Computed values

hybrid DFT (HSE06) gives a (110) thin film of Hf₃RuZn₂ (thickness ~9 Å, Mn replacing the outermost Ru atoms) an average DOS within approximately ±0.2 eV of the Fermi level of 0.658 states/eV per atom. r2SCAN+rVV10 gives a (001)-oriented tetragonal WRu₂ surface in I4₁/amd (film thickness 17.6 Å) a workfunction of 5.05 eV. DFT (LDA) predicts that tetragonal Ca₄Al₂N in I4₁/amd has an average DOS within approximately ±0.4 eV of the Fermi level of 0.390 states/eV per atom. DFT-PBEsol gives a Cu atom occupying a Mg lattice site (10-fold site) in orthorhombic SrMg₅Zn₂ in Immm (site fraction 1/15) a substitutional energy of 0.30 eV. DFT-PBEsol gives a (101)-oriented tetragonal Ti₄IrRh surface in P4/mmm (film thickness 11.6 Å) an average DOS within approximately ±0.2 eV of the Fermi level of 0.797 states/eV per atom. HSE06+D3 gives a sheet of Li2HfCl6 in R-3 (3 layers) an E_vac − E_VBM of 9.06 eV. hybrid DFT (HSE06) gives a P atom occupying an O lattice site in a sheet of MoTlOCl₄ (site fraction 1/4) an electron affinity (EA) of 5.26 eV. HISS gives a Ti atom occupying a vanadium lattice site (4-fold site) in orthorhombic V₃C₂ in Cmcm (site fraction 1/18) an average DOS within approximately ±0.4 eV of the Fermi level of 0.286 states/eV per atom. hybrid DFT (HSE06) gives a (101)-oriented tetragonal Hf₂Ti₄In₂C surface in I4/mmm (film thickness 9.8 Å) a theoretical bandgap energy of 0.00 eV. DFT-PBEsol predicts that the (110) surface of NbPd2 in I4/mmm (11.8 Å film) has a workfunction of 4.81 eV. r2SCAN+D3(BJ)+SOC predicts that a Te atom occupying an As lattice site (site 5 of 6) in triclinic In₇As₆Sb in P1 (site fraction 1/12) (remark: doubtful: it includes the strain energy of another functional's geometry) has a substitutional energy of 0.52 eV. r2SCAN+D3(BJ) gives a neutral Pt interstitial in monoclinic Pt₃S₂Se₂Te₂ in C2/m (calculated in a cell of 27 atoms) an average DOS within approximately ±0.4 eV of the Fermi level of 0.265 states/eV per atom. HSEsol gives a (110)-oriented tetragonal Y₄ScAg₅ surface in P4/mmm (film thickness 9.9 Å) a theoretical bandgap energy of 0.00 eV. DFT-PBEsol gives the (010) surface of Sc3Ru2Co in Cmmm (6.6 Å film) a surface energy of 2.22 J/m^2. DFT-PBEsol predicts that a (110)-oriented cubic RuFeRhGa surface in F4̄3m (film thickness 6.3 Å) has an average DOS within approximately ±0.2 eV of the Fermi level of 1.081 states/eV per atom, a spin polarization around the Fermi energy of 10.99 % and a maximum local spin moment of 3.027 μ_B. DFT (r2SCAN) gives the neutral Ge vacancy (next to 4 Cu and 4 Ta) in tetragonal TaCuGe₂ in P4/nmm (calculated in a cell of 32 atoms) a mean outward displacement of first-shell atoms from the defect site of -0.059 Å and a maximum host-atom displacement Δr_max of 0.193 Å. DFT-PBEsol gives a neutral Ti interstitial in orthorhombic Ti₃VC₃ in Cmcm (calculated in a cell of 28 atoms) (remark: doubtful: the average over energy may be far from the value at the Fermi level itself, and can even change the other way) an average DOS within approximately ±0.4 eV of the Fermi level of 0.450 states/eV per atom. When undoped AgZnPS4 (phase not stated) is measured, the band gap is 2.76 eV. mBEEF predicts that As substituting for P in AgZnPS4 in I-4 (1 in 5) has a theoretical largest energy gap near the Fermi level of 2.140 eV and a theoretical electronic gap between occupied and empty levels of 2.140 eV. HSE12 predicts that a (100) thin film of Rb₂NiSb₂ (~7 Å thick, indexed on the ordered crystal's axes, outermost Sb replaced by Bi) has an E_vac − E_VBM of 3.07 eV. DFT (r2SCAN) predicts that a Ga atom occupying a B lattice site in cubic Hf₂Ru₆B in Fm3̄m (site fraction 1/4) has an average DOS within approximately ±0.4 eV of the Fermi level of 1.003 states/eV per atom. HISS predicts that a (001)-oriented orthorhombic cobalt monogermanide surface in Pnma (film thickness 6.0 Å) (remark: doubtful) has a workfunction of 4.58 eV. DFT (r2SCAN) gives Zr substituting for Ca in Ca4AlSn3 in C2/c (1 in 16) an average DOS within approximately ±0.4 eV of the Fermi level of 0.294 states/eV per atom. DFT-PBEsol gives a (100)-oriented tetragonal MnNi₂Cu surface in I4/mmm (film thickness 3.6 Å) a surface energy of 2.38 J/m^2. DFT (LDA) gives a (100)-oriented orthorhombic SnGeSSe surface in Pmmn (film thickness 9.9 Å) (remark: doubtful: it includes the strain energy of another functional's geometry) a surface energy of 0.57 J/m^2.